Simulation summary

Crystal & Symmetry & Case & Theory & Remark & Result \\
\hline
Th$_{2}$N$_{2}$Se & P$\bar{3}$m1, No. 164 & [1$\bar{1}$00] axis strained uniaxially by +2% & PBEsol & - & strain-induced change in total energy 3.596 meV per atom; applied uniaxial stress (σ > 0 for tension) 2.990 GPa \\
Ge3Si6C & Cm & -1.5% uniaxial strain along [001] & PBEsol & - & strain-induced change in total energy 2.537 meV per atom; applied uniaxial stress (σ > 0 for tension) -2.896 GPa \\
Ge$_{5}$Si$_{3}$ & R3m, No. 160 & +2.4% strain along the [11$\bar{2}$0] axis, no transverse cell relaxation & GFN1-xTB (tight binding) & - & strain-induced change in total energy 5.180 meV per atom; applied uniaxial stress (σ > 0 for tension) 2.853 GPa \\
Ge3Si & R3m & +1% biaxial strain in the (0001) plane & rMS-RPBEl & - & strain-induced change in total energy 2.452 meV per atom; direction-averaged in-plane stress σ$_{ip}$ (positive for tension) 1.790 GPa \\
SiSSe & C2/m, No. 12 & -4.5% (001) biaxial strain, out-of-plane dimension fixed & r2SCAN+D3(BJ) & - & strain-induced change in total energy 27.35 meV per atom; direction-averaged in-plane stress σ$_{ip}$ (positive for tension) -4.117 GPa \\
chalcopyrite LiInTe$_{2}$ & - & +2.4% (110) biaxial strain, out-of-plane dimension fixed & PBEsol+D3(BJ) & - & strain-induced change in total energy 6.773 meV per atom; direction-averaged in-plane stress σ$_{ip}$ (positive for tension) 1.540 GPa \\
thortveitite-type Sc$_{2}$Si$_{2}$O$_{7}$ & - & (100)-plane biaxial strain: +3% & PBEsol & doubtful: two programs disagree under PBEsol & strain-induced change in total energy 15.47 meV per atom \\
Pb$_{5}$S$_{3}$Se$_{2}$ & R$\bar{3}$m, No. 166 & [0001] axis strained uniaxially by -3% & optB88-vdW & - & strain-induced change in total energy 4.046 meV per atom; applied uniaxial stress (σ > 0 for tension) -1.431 GPa \\
InAlN2 & R3m & +1.6% biaxial strain in the (10-10) plane & r2SCAN & - & strain-induced change in total energy 6.581 meV per atom; direction-averaged in-plane stress σ$_{ip}$ (positive for tension) 5.139 GPa \\
orthorhombic AgCNS & Pnnm & -3% biaxial strain in the (001) plane & LDA & - & strain-induced change in total energy 4.305 meV per atom; direction-averaged in-plane stress σ$_{ip}$ (positive for tension) -1.268 GPa \\
AgAlSe2 & P3m1 & -1.5% biaxial strain in the (0001) plane & PBEsol & - & strain-induced change in total energy 3.792 meV per atom; direction-averaged in-plane stress σ$_{ip}$ (positive for tension) -1.958 GPa \\
InSnSb & P6$_{3}$mc, No. 186 & [0001] axis strained uniaxially by -1.2% & r2SCAN+D3(BJ) & - & strain-induced change in total energy 0.450 meV per atom; applied uniaxial stress (σ > 0 for tension) -0.485 GPa \\
kesterite MgCu$_{2}$SnSe$_{4}$ & - & under +4.5% shear between [110] and [001] & r2SCAN & - & strain-induced change in total energy 4.859 meV per atom; shearing stress (τ) 1.436 GPa \\
AgCuGa$_{2}$Te$_{3}$S & Cm, No. 8 & +3% (001) biaxial strain, out-of-plane dimension fixed & PBEsol & - & strain-induced change in total energy 16.51 meV per atom; direction-averaged in-plane stress σ$_{ip}$ (positive for tension) 3.184 GPa \\
YRuCu & Imma, No. 74 & (001)-plane biaxial strain: -2% & PET-OMat-S (machine-learned potential) & - & strain-induced change in total energy 7.455 meV per atom; direction-averaged in-plane stress σ$_{ip}$ (positive for tension) -3.655 GPa \\
MgCN$_{2}$ & R$\bar{3}$m, No. 166 & [0001] axis strained uniaxially by -1% & PBEsol & - & strain-induced change in total energy 1.236 meV per atom; applied uniaxial stress (σ > 0 for tension) -3.410 GPa \\
Zn$_{2}$SSe & P$\bar{4}$m2, No. 115 & +2.4% (001) biaxial strain, out-of-plane dimension fixed & PET-OMAD-S (machine-learned potential) & - & strain-induced change in total energy 10.62 meV per atom; direction-averaged in-plane stress σ$_{ip}$ (positive for tension) 3.248 GPa \\
MgAgAs-type TiPtGe & - & (001)-plane biaxial strain: +0.8% & r2SCAN & - & strain-induced change in total energy 1.289 meV per atom; direction-averaged in-plane stress σ$_{ip}$ (positive for tension) 1.573 GPa \\
GaAl3PAs3 & Amm2 & -3% biaxial strain in the (001) plane & GFN1-xTB (tight binding) & - & strain-induced change in total energy 11.79 meV per atom; direction-averaged in-plane stress σ$_{ip}$ (positive for tension) -2.992 GPa \\
chalcopyrite AgTlSe2 & I-42d & -0.75% biaxial strain in the (100) plane & PBEsol & - & strain-induced change in total energy 0.352 meV per atom; direction-averaged in-plane stress σ$_{ip}$ (positive for tension) -0.266 GPa \\
Al$_{2}$PSb & Pmc2$_{1}$, No. 26 & (001)-plane biaxial strain: -1% & PBEsol & - & strain-induced change in total energy 2.354 meV per atom; direction-averaged in-plane stress σ$_{ip}$ (positive for tension) -1.520 GPa \\
InGa$_{2}$AlP$_{4}$ & P$\bar{4}$2m, No. 111 & +1% (001) biaxial strain, out-of-plane dimension fixed & PET-OMAD-S+D3(BJ) (machine-learned potential) & - & strain-induced change in total energy 2.255 meV per atom; direction-averaged in-plane stress σ$_{ip}$ (positive for tension) 1.692 GPa \\
La$_{2}$CrMoO$_{8}$ & C2, No. 5 & [001] axis strained uniaxially by +3% & r2SCAN & doubtful & strain-induced change in total energy 2.521 meV per atom; applied uniaxial stress (σ > 0 for tension) 2.110 GPa \\
AlZn$_{3}$ & R$\bar{3}$m, No. 166 & +3% (0001) biaxial strain, out-of-plane dimension fixed & PBEsol & doubtful & strain-induced change in total energy 15.09 meV per atom \\